First-principles data

compound & symmetry & system & theory & remark & result \\
\hline
SrMg2P2 & P-3m1 & +1.6% uniaxial strain along [0001] & LDA & - & total energy per atom referenced to zero strain 1.673 meV per atom; uniaxial stress (tension positive) 1.513 GPa \\
TiZrSn2P2 & P4mm, #99 & - & LDA (VWN) & - & density of states within about 0.2 eV of the Fermi energy 0.512 states/eV per atom \\
Mg3La2 & C2/m, #12 & - & r²SCAN & doubtful: the cells may differ in a second way, such as a distortion that only some of them made, so their differences needn't come from the stated change & V/N 28.6 Å³/atom \\
Pt6CdAg3 & Pm, #6 & - & PBEsol & - & bulk modulus B_0 210 GPa \\
ZrAuZn & P63/mmc, #194 & - & r²SCAN-L & - & V/N 17.8 Å³/atom \\
CoNi3Mn2 & P2/m, #10 & at the lattice parameters of CoNi3Al2 & PBEsol & without LO-TO splitting & highest phonon wavenumber at q = 0 (without LO–TO splitting) 292 cm^-1 \\
Hf2AlN & P63/mmc, #194 & at the lattice parameters of Ti2AlN & r²SCAN+rVV10 & - & theoretical band gap 0.00 eV \\
MgZnO2 & P4/nmm & +1.5% uniaxial strain along [100] & PET-OMAD-S (machine-learned potential) & - & V/N 9.6 Å³/atom \\
Zr5TiSn2 & I4/mmm, #139 & - & PBEsol+DMFT & - & theoretical band gap 0.00 eV \\
InGaAsSb & Pmm2, #25 & -3% uniaxial strain parallel to [100] & r²SCAN & without LO-TO splitting & highest phonon wavenumber at q = 0 (without LO–TO splitting) 243 cm^-1 \\
GaAl2P2As & I-4m2 & - & r²SCAN & - & V/N 21.2 Å³/atom \\
Cd3Zn2Te5 & Imm2, #44 & - & PBEsol & - & harmonic mean of the directional hole effective masses 0.171 m₀; G_H 17.33 GPa; Hill Young's modulus E_H 45.99 GPa; VRH Poisson's ratio 0.327; longitudinal acoustic velocity (polycrystalline average) 3.398 km/s \\
AgIn2GaF6 & P-3m1, #164 & - & HSE06 & - & theoretical band gap 3.86 eV \\
CuC4N3 & Ima2 & - & rVV10 & doubtful & harmonic mean of the directional hole effective masses 1.489 m₀ \\
Fr5CuO2Te & P4/mmm, #123 & - & HSE06 & - & V/N 40.3 Å³/atom \\
Li2MgZnH6 & R3, #146 & 6 GPa & r²SCANh & - & theoretical band gap 3.96 eV \\